When an unsupported slab model of β-Ga$_{2}$O$_{3}$($\bar{2}$01) built from 6 cation layers of the C2/m crystal (indexing cell 12.2 × 3.0 × 5.8 Å, surface cell 2×1, H$_{2}$O coverage per face: 1 per 45 Å²) is calculated with one-shot HSE06 on r2SCAN+rVV10 orbitals and geometries (remark: not checked against measurements), the energy relative to the bulk β (C2/m) phase and free H2O at 0 K is 98.8 meV per cation. We ran optB88-vdW//rev-vdW-DF2 on the reaction Ru(PhEt)(chd)* → Ru(PhEt)* + chd* on Ru(0001) (PhEt: ethylbenzene, chd: 1,3-cyclohexadiene) (remark: the same calculation in rev-vdW-DF2 missed its lab check; the path may rise further; only an estimate, as no saddle converged) and found that its forward activation barrier from the adsorbed reactant is 1.65 eV and its transition-state energy referenced to the vapour-phase reactant is -0.19 eV.